Simulation summary

| formula | system | theory | remark | core-level C 1s binding energy (from the vacuum level of the adsorbate-free surface, calibrated to one measured line) [eV] |
|---|---|---|---|---|
| TMS-functionalized α-cristobalite SiO2(101) with 2.4 O-TMS and 2.4 OH per nm² | C atom (in C4H8O; bonded to 3 H and C) of reacted butanal (turned into C5H11O (with CH3 from the slab, on Si)), 0.61 nm⁻² coverage | r²SCAN ΔSCF on r²SCAN+rVV10 geometries | its lab check passed, but had no case like this; one of several forms of this termination; other products may be lower | 289.85 |